Relaxed structures from a DFT study of CoCp2 adsorbed on bare In0.5Ga0.5As(110)

They can include metastable forms and reference structures, such as a clean host or a free molecule. Learned potentials proposed many of the starting structures, and made any amorphous part.

A slab (As30C10CoGa15H10In15, net moment 1 μB), relaxed in r2SCAN+rVV10 with the first 24 atoms held:
81
Lattice="10.1604 0 0 -0.0606 14.3474 0 0 0 30" pbc="T T F"
As 9.29 2.441 5
As 2.495 7.223 5.001
As 5.863 12.005 5.002
As 2.868 0.101 5.187
As 6.235 4.884 5.186
As 9.6 9.665 5.185
In 0.324 0.246 5.726
In 3.692 5.027 5.726
In 7.057 9.808 5.729
Ga 7.025 2.679 5.833
Ga 0.23 7.46 5.834
Ga 3.598 12.243 5.835
As 5.894 1.146 7.337
In 0.028 3.471 7.277
As 9.26 5.927 7.338
In 3.393 8.253 7.279
As 2.467 10.711 7.339
In 6.761 13.036 7.279
Ga 3.418 1.101 7.382
Ga 6.785 5.884 7.382
Ga -0.008 10.668 7.379
As 2.648 3.445 7.492
As 6.013 8.226 7.495
As 9.381 13.01 7.493
As 5.928 4.77 9.438
As 9.295 9.542 9.433
As 2.496 14.332 9.436
In 6.844 2.313 9.483
As 9.47 2.277 9.537
Ga 3.443 4.693 9.488
In 0.057 7.082 9.49
As 2.681 7.056 9.536
Ga 6.81 9.466 9.488
As 6.042 11.833 9.534
In 3.417 11.874 9.486
Ga 0.013 14.262 9.477
As 2.556 3.559 11.487
As 5.904 8.296 11.478
As 9.261 13.075 11.456
As 6.056 1.018 11.627
Ga 0.096 3.469 11.582
As 9.441 5.807 11.647
Ga 3.441 8.22 11.604
As 2.65 10.576 11.628
Ga 6.796 13.025 11.585
In 3.43 1.094 11.678
In 6.806 5.837 11.702
In 0.025 10.625 11.683
Ga 7.103 2.61 13.124
Ga 0.36 7.394 13.14
Ga 3.7 12.162 13.127
In 0.293 0.242 13.21
In 7.037 9.822 13.234
In 3.579 4.936 13.461
As 9.446 2.575 13.759
As 2.696 7.393 13.791
As 6.041 12.168 13.782
As 6.151 4.658 13.965
As 9.508 9.443 13.964
As 2.701 14.216 13.956
H 2.194 2.801 14.681
C 2.508 3.592 15.35
H 0.643 4.824 15.522
C 1.612 4.566 15.925
H 4.393 2.745 16.223
C 3.587 3.459 16.298
H 0.694 0.798 16.51
C 2.256 5.184 17.035
C 3.479 4.499 17.266
C 0.858 1.385 17.399
H 9.294 2.798 17.405
Co 1.894 3.194 17.407
H 1.868 6.011 17.609
C 0.046 2.451 17.867
H 4.19 4.709 18.05
H 2.839 0.659 18.119
C 2.001 1.328 18.241
C 0.635 2.978 19.071
C 1.836 2.285 19.301
H 0.246 3.797 19.655
H 2.54 2.472 20.097

A slab (As30C10CoGa15H10In15, net moment 1 μB), relaxed in r2SCAN+rVV10 with the first 24 atoms held:
81
Lattice="10.1604 0 0 -0.0606 14.3474 0 0 0 30" pbc="T T F"
As 9.29 2.441 5
As 2.495 7.223 5.001
As 5.863 12.005 5.002
As 2.868 0.101 5.187
As 6.235 4.884 5.186
As 9.6 9.665 5.185
In 0.324 0.246 5.726
In 3.692 5.027 5.726
In 7.057 9.808 5.729
Ga 7.025 2.679 5.833
Ga 0.23 7.46 5.834
Ga 3.598 12.243 5.835
As 5.894 1.146 7.337
In 0.028 3.471 7.277
As 9.26 5.927 7.338
In 3.393 8.253 7.279
As 2.467 10.711 7.339
In 6.761 13.036 7.279
Ga 3.418 1.101 7.382
Ga 6.785 5.884 7.382
Ga -0.008 10.668 7.379
As 2.648 3.445 7.492
As 6.013 8.226 7.495
As 9.381 13.01 7.493
As 5.919 4.77 9.436
As 9.294 9.555 9.443
As 2.501 14.32 9.428
In 6.84 2.311 9.485
As 9.465 2.263 9.527
Ga 3.436 4.695 9.478
In 0.054 7.1 9.477
As 2.678 7.061 9.539
Ga 6.805 9.474 9.493
As 6.05 11.84 9.537
In 3.426 11.865 9.496
Ga 0.02 14.246 9.487
As 2.528 3.49 11.441
As 5.897 8.32 11.504
As 9.276 13.088 11.482
As 6.061 1.02 11.628
Ga 0.066 3.447 11.576
As 9.415 5.784 11.602
Ga 3.42 8.265 11.592
Ga 6.805 13.027 11.594
In 3.431 1.028 11.692
In 6.793 5.858 11.689
In 0.068 10.641 11.679
As 2.689 10.618 11.659
Ga 7.125 2.596 13.129
Ga 0.308 7.348 13.106
In 0.315 0.259 13.249
In 3.662 4.987 13.203
In 7.059 9.87 13.237
Ga 3.663 12.03 13.451
As 9.467 2.606 13.776
As 2.64 7.311 13.753
As 6.103 12.21 13.793
As 9.521 9.411 13.946
As 6.126 4.647 13.962
As 2.717 14.251 13.977
H 2.129 10.373 14.803
H 4.445 9.081 15.164
C 2.994 10.788 15.312
C 4.141 9.979 15.682
C 2.87 11.749 16.392
H 2.063 12.457 16.5
H 0.74 8.443 16.656
C 4.838 10.616 16.742
H 3.05 7.179 17.196
H 5.785 10.305 17.156
C 4.048 11.713 17.185
Co 3.003 9.96 17.362
C 1.397 8.647 17.487
C 2.629 7.993 17.766
H 4.286 12.386 17.994
C 1.269 9.711 18.418
H 0.468 10.435 18.445
C 3.208 8.588 18.939
C 2.376 9.651 19.336
H 4.145 8.305 19.392
H 2.553 10.332 20.153

A slab (As30C10CoGa15H10In15, net moment 1 μB), relaxed in r2SCAN+rVV10 with the first 24 atoms held:
81
Lattice="10.1604 0 0 -0.0606 14.3474 0 0 0 30" pbc="T T F"
As 9.29 2.441 5
As 2.495 7.223 5.001
As 5.863 12.005 5.002
As 2.868 0.101 5.187
As 6.235 4.884 5.186
As 9.6 9.665 5.185
In 0.324 0.246 5.726
In 3.692 5.027 5.726
In 7.057 9.808 5.729
Ga 7.025 2.679 5.833
Ga 0.23 7.46 5.834
Ga 3.598 12.243 5.835
As 5.894 1.146 7.337
In 0.028 3.471 7.277
As 9.26 5.927 7.338
In 3.393 8.253 7.279
As 2.467 10.711 7.339
In 6.761 13.036 7.279
Ga 3.418 1.101 7.382
Ga 6.785 5.884 7.382
Ga -0.008 10.668 7.379
As 2.648 3.445 7.492
As 6.013 8.226 7.495
As 9.381 13.01 7.493
As 5.928 4.759 9.435
As 9.289 9.552 9.434
As 2.501 14.336 9.44
In 6.851 2.299 9.49
As 9.475 2.275 9.534
Ga 3.443 4.684 9.487
In 0.049 7.094 9.483
As 2.675 7.05 9.533
Ga 6.806 9.481 9.477
As 6.042 11.843 9.538
In 3.416 11.879 9.485
Ga 0.016 14.259 9.489
As 2.538 3.515 11.477
As 5.893 8.293 11.457
As 9.287 13.126 11.49
As 6.075 1.026 11.649
Ga 0.075 3.442 11.6
As 9.444 5.798 11.627
Ga 3.428 8.243 11.584
As 2.626 10.582 11.626
Ga 6.827 13.034 11.584
In 3.439 1.055 11.704
In 6.819 5.844 11.684
In 0 10.661 11.677
Ga 7.155 2.617 13.138
Ga 0.332 7.383 13.128
Ga 3.672 12.174 13.124
In 3.669 5.041 13.233
In 7.025 9.806 13.212
In 0.209 0.162 13.461
As 9.492 2.619 13.787
As 2.674 7.388 13.782
As 6.015 12.139 13.758
As 6.14 4.662 13.965
As 9.494 9.438 13.957
As 2.72 14.221 13.966
H 8.928 12.389 14.707
C 9.216 13.203 15.361
H 7.391 0.063 15.464
C 8.294 14.178 15.892
H 0.935 12.408 16.294
C 0.117 13.111 16.333
H 7.465 10.391 16.562
C 8.967 0.487 16.997
H 5.818 12.38 17.317
C -0.027 14.174 17.271
C 7.577 11.016 17.435
Co 8.564 12.851 17.414
H 8.556 1.324 17.54
C 6.719 12.076 17.829
H 0.726 0.068 18.063
H 9.544 10.37 18.263
C 8.685 11.021 18.324
C 7.244 12.664 19.033
C 8.453 12.013 19.338
H 6.81 13.493 19.569
H 9.119 12.25 20.153

A slab (As30C10CoGa15H10In15, net moment 1 μB), relaxed in r2SCAN+rVV10 with the first 24 atoms held:
81
Lattice="10.1604 0 0 -0.0606 14.3474 0 0 0 30" pbc="T T F"
As 9.29 2.441 5
As 2.495 7.223 5.001
As 5.863 12.005 5.002
As 2.868 0.101 5.187
As 6.235 4.884 5.186
As 9.6 9.665 5.185
In 0.324 0.246 5.726
In 3.692 5.027 5.726
In 7.057 9.808 5.729
Ga 7.025 2.679 5.833
Ga 0.23 7.46 5.834
Ga 3.598 12.243 5.835
As 5.894 1.146 7.337
In 0.028 3.471 7.277
As 9.26 5.927 7.338
In 3.393 8.253 7.279
As 2.467 10.711 7.339
In 6.761 13.036 7.279
Ga 3.418 1.101 7.382
Ga 6.785 5.884 7.382
Ga -0.008 10.668 7.379
As 2.648 3.445 7.492
As 6.013 8.226 7.495
As 9.381 13.01 7.493
As 5.929 4.77 9.438
As 9.295 9.542 9.433
As 2.497 14.33 9.436
In 6.845 2.312 9.484
As 9.47 2.277 9.537
Ga 3.444 4.693 9.487
In 0.058 7.083 9.49
As 2.681 7.056 9.536
Ga 6.81 9.466 9.489
As 6.043 11.833 9.534
In 3.418 11.873 9.486
Ga 0.014 14.262 9.477
As 2.557 3.557 11.485
As 5.904 8.295 11.479
As 9.262 13.075 11.457
As 6.059 1.018 11.628
Ga 0.097 3.469 11.581
As 9.441 5.806 11.645
Ga 3.441 8.216 11.605
As 2.651 10.573 11.629
Ga 6.797 13.024 11.585
In 3.432 1.092 11.677
In 6.806 5.836 11.703
In 0.026 10.624 11.684
Ga 7.106 2.611 13.126
Ga 0.36 7.391 13.139
Ga 3.701 12.16 13.126
In 0.294 0.244 13.209
In 7.039 9.82 13.234
In 3.581 4.928 13.462
As 9.449 2.579 13.76
As 2.696 7.385 13.792
As 6.042 12.167 13.782
As 6.153 4.658 13.968
As 9.509 9.44 13.964
As 2.703 14.213 13.954
H 2.148 2.804 14.649
C 2.514 3.556 15.337
H 0.714 4.868 15.594
C 1.678 4.55 15.964
H 4.373 2.589 16.136
C 3.606 3.34 16.254
H 0.698 0.745 16.476
C 2.376 5.099 17.079
C 3.57 4.35 17.258
C 0.86 1.328 17.369
H 9.32 2.767 17.358
Co 1.928 3.118 17.395
H 2.04 5.923 17.689
C 0.06 2.403 17.83
H 4.307 4.5 18.03
H 2.821 0.566 18.109
C 1.993 1.249 18.224
C 0.646 2.919 19.04
C 1.83 2.202 19.288
H 0.264 3.743 19.622
H 2.527 2.376 20.093

A slab (As30C10CoGa15H10In15, net moment 1 μB), relaxed in r2SCAN+rVV10 with the first 24 atoms held:
81
Lattice="10.1604 0 0 -0.0606 14.3474 0 0 0 30" pbc="T T F"
As 9.29 2.441 5
As 2.495 7.223 5.001
As 5.863 12.005 5.002
As 2.868 0.101 5.187
As 6.235 4.884 5.186
As 9.6 9.665 5.185
In 0.324 0.246 5.726
In 3.692 5.027 5.726
In 7.057 9.808 5.729
Ga 7.025 2.679 5.833
Ga 0.23 7.46 5.834
Ga 3.598 12.243 5.835
As 5.894 1.146 7.337
In 0.028 3.471 7.277
As 9.26 5.927 7.338
In 3.393 8.253 7.279
As 2.467 10.711 7.339
In 6.761 13.036 7.279
Ga 3.418 1.101 7.382
Ga 6.785 5.884 7.382
Ga -0.008 10.668 7.379
As 2.648 3.445 7.492
As 6.013 8.226 7.495
As 9.381 13.01 7.493
As 5.923 4.767 9.436
As 9.295 9.554 9.437
As 2.501 14.325 9.436
In 6.844 2.31 9.484
As 9.469 2.268 9.532
Ga 3.439 4.698 9.476
In 0.049 7.096 9.484
As 2.674 7.06 9.538
Ga 6.81 9.476 9.489
As 6.048 11.84 9.536
In 3.424 11.865 9.492
Ga 0.016 14.249 9.488
As 2.527 3.511 11.456
As 5.921 8.342 11.488
As 9.271 13.079 11.477
As 6.077 1.013 11.627
Ga 0.061 3.46 11.583
As 9.421 5.8 11.626
Ga 3.461 8.251 11.583
As 2.647 10.59 11.649
Ga 6.807 13.004 11.603
In 3.452 1.062 11.684
In 6.795 5.877 11.678
In 0.011 10.619 11.703
Ga 7.126 2.599 13.127
Ga 0.307 7.392 13.124
Ga 3.726 12.179 13.14
In 0.303 0.258 13.233
In 3.658 5.025 13.21
In 6.943 9.721 13.461
As 9.468 2.604 13.781
As 2.65 7.358 13.759
As 6.062 12.178 13.79
As 6.127 4.652 13.957
As 9.515 9.44 13.965
As 2.713 14.226 13.965
H 5.544 7.597 14.682
C 5.858 8.389 15.349
H 3.996 9.627 15.511
C 4.962 9.367 15.918
H 7.737 7.538 16.231
C 6.933 8.255 16.302
H 4.038 5.599 16.514
C 5.605 9.987 17.028
C 6.825 9.298 17.266
C 4.195 6.192 17.401
H 2.474 7.607 17.381
Co 5.234 8 17.405
H 5.218 10.817 17.598
C 3.381 7.263 17.854
H 6.169 5.468 18.142
H 7.534 9.508 18.052
C 5.331 6.139 18.252
C 3.959 7.797 19.059
C 5.158 7.105 19.305
H 3.566 8.62 19.635
H 5.856 7.296 20.105

A slab (As30C10CoGa15H10In15, net moment 1 μB), relaxed in r2SCAN+rVV10 with the first 24 atoms held:
81
Lattice="10.1604 0 0 -0.0606 14.3474 0 0 0 30" pbc="T T F"
As 9.29 2.441 5
As 2.495 7.223 5.001
As 5.863 12.005 5.002
As 2.868 0.101 5.187
As 6.235 4.884 5.186
As 9.6 9.665 5.185
In 0.324 0.246 5.726
In 3.692 5.027 5.726
In 7.057 9.808 5.729
Ga 7.025 2.679 5.833
Ga 0.23 7.46 5.834
Ga 3.598 12.243 5.835
As 5.894 1.146 7.337
In 0.028 3.471 7.277
As 9.26 5.927 7.338
In 3.393 8.253 7.279
As 2.467 10.711 7.339
In 6.761 13.036 7.279
Ga 3.418 1.101 7.382
Ga 6.785 5.884 7.382
Ga -0.008 10.668 7.379
As 2.648 3.445 7.492
As 6.013 8.226 7.495
As 9.381 13.01 7.493
As 5.924 4.765 9.436
As 9.295 9.553 9.437
As 2.501 14.325 9.436
In 6.845 2.308 9.484
As 9.47 2.269 9.533
Ga 3.441 4.697 9.476
In 0.049 7.096 9.484
As 2.675 7.059 9.538
Ga 6.811 9.476 9.488
As 6.048 11.839 9.536
In 3.424 11.866 9.491
Ga 0.016 14.249 9.488
As 2.529 3.511 11.457
As 5.923 8.338 11.485
As 9.271 13.079 11.478
As 6.078 1.01 11.628
Ga 0.063 3.46 11.584
As 9.424 5.801 11.629
Ga 3.463 8.251 11.582
As 2.647 10.589 11.646
Ga 6.807 13.001 11.604
In 3.453 1.061 11.685
In 6.798 5.874 11.678
In 0.012 10.619 11.702
Ga 7.127 2.596 13.127
Ga 0.311 7.394 13.127
Ga 3.727 12.175 13.139
In 0.305 0.256 13.233
In 3.66 5.027 13.21
In 6.947 9.712 13.46
As 9.469 2.603 13.781
As 2.654 7.362 13.762
As 6.062 12.169 13.79
As 6.129 4.65 13.956
As 9.518 9.441 13.967
As 2.715 14.223 13.964
H 5.503 7.595 14.657
C 5.876 8.348 15.338
H 4.088 9.676 15.592
C 5.05 9.353 15.961
H 7.731 7.373 16.138
C 6.971 8.131 16.253
H 3.964 5.61 16.493
C 5.757 9.906 17.068
C 6.946 9.149 17.248
C 4.172 6.176 17.388
H 2.517 7.669 17.441
Co 5.294 7.933 17.401
H 5.431 10.739 17.672
C 3.419 7.273 17.883
H 7.688 9.3 18.017
H 6.128 5.346 18.063
C 5.324 6.052 18.209
C 4.053 7.754 19.083
C 5.223 7.001 19.285
H 3.713 8.583 19.685
H 5.948 7.144 20.07
